First-principles data

compound; symmetry; system; theory; remark; result
CoPt(101) surface; I41/amd, no. 141; 10.0 Å thick layer; LDA; -; "near-Fermi-level density of states (DOS, window half-width ≈ 0.2 eV) 1.542 states/eV per atom; spin polarisation of the electronic states near the Fermi level -61.26 %; largest on-site spin moment 1.930 Bohr magnetons"
Ag2Cd4InGaSe8; Amm2; -; HSE06; -; "ρ_calc 5.524 g cm⁻³; average nearest-neighbor distance ⟨d_NN⟩ 2.565 Å; unit cell dimension a 8.667 Å; b lattice parameter 8.662 Å; lattice parameter c 11.87 Å; mean bond length at the Ga site for 4-fold coordination 2.437 Å"
YPo(10-10) surface; Fm-3m, no. 225; 7.6 Å thick layer; PBEsol; -; surface energy σ 0.73 J/m2
Zr2IrZn; P21/m, no. 11; -; LDA; doubtful: it includes the strain energy of another functional's geometry; ΔE_f -0.61 eV/atom
V3Cr(010) surface; Immm, no. 71; 8.3 Å thick layer; LDA; doubtful: it includes the strain energy of another functional's geometry; surface energy σ 2.92 J/m2
SrHf3As4; P63/mmc, no. 194; zirconium substituting for hafnium (site 2 of 2), 1 of 18 replaced; HSE06; -; near-Fermi-level density of states (DOS, window half-width ≈ 0.4 eV) 0.288 states/eV per atom
TiSi; Cmmm, no. 65; neutral titanium vacancy, Ti-rich environment, 32 atoms per supercell; WC; doubtful: it includes the strain energy of another functional's geometry; E_f 1.64 eV
Zr4RhGa(100) surface; I422, no. 97; 6.6 Å thick layer; PBEsol; -; near-Fermi-level density of states (DOS, window half-width ≈ 0.2 eV) 0.968 states/eV per atom
Sr2Au4ZnSi3; C222, no. 21; tin substituting for silicon (5-fold site), 1 of 9 replaced; HSE06; -; substitutional energy -0.27 eV
ZrPdSi; Pnma, no. 62; scandium substituting for zirconium, 1 of 8 replaced; PET-OMat-S (machine-learned potential); -; substitutional energy 0.06 eV
La2BiO2; I4/mmm, no. 139; aluminum substituting for bismuth, 1 of 5 replaced; r2SCAN; -; substitutional energy 2.29 eV
Hf5Te4; I4/m; (101) surface, 7.0 Å film; MACE-MPA-0 (machine-learned potential); -; surface energy σ 1.01 J/m2
MgLa2VO6(11-20) surface; R-3, no. 148; 11.1 Å thick layer; r2SCAN; -; ionisation energy 4.08 eV
LaAuO(101) surface; P4/nmm, no. 129; 3.5 Å thick layer; MS-PBEl; -; ionisation energy 3.72 eV
Pd4P(110) surface; I41/a, no. 88; 7.2 Å thick layer; r2SCAN; -; "average nearest-neighbor distance ⟨d_NN⟩ 2.310 Å; slab thickness between the outermost nuclei 5.942 Å; shortest interatomic distance 2.276 Å"
Ga2S2Te; I41md, no. 109; selenium substituting for gallium, 1 of 12 replaced; mBEEF; -; "net magnetic moment of the simulation cell (spin only) 1 Bohr magnetons; largest on-site spin moment 0.314 Bohr magnetons"
SnBiSe3; P21/m, no. 11; -; HSE06; -; calculated band gap 0.00 eV
LaRh2P2; P4/nmm; (100) surface, 6.2 Å film; HSE06; -; work function Φ 3.73 eV
CdZn4S2Se3; Imm2; -; HSE06; -; calculated band gap 2.23 eV
CoAsO4; C2/m, no. 12; -; sX-LDA; -; calculated band gap 5.14 eV
NaBi3O4Br2(110) surface; Amm2, no. 38; 5.9 Å thick layer; PBEsol; -; ionisation energy 5.00 eV
MnCr2TeO8(010) surface; Cmmm, no. 65; 9.6 Å thick layer; HSE06; not the ground state; largest on-site spin moment 2.949 Bohr magnetons
AcLaS4; -; (010) film, about 8 Å thick (on the ordered crystal's own axes), with Sc for the outermost Ac; HISS; -; calculated min. direct gap 2.564 eV
BaSrZnAl; R3m; -; r2SCAN; -; near-Fermi-level density of states (DOS, window half-width ≈ 0.4 eV) 0.890 states/eV per atom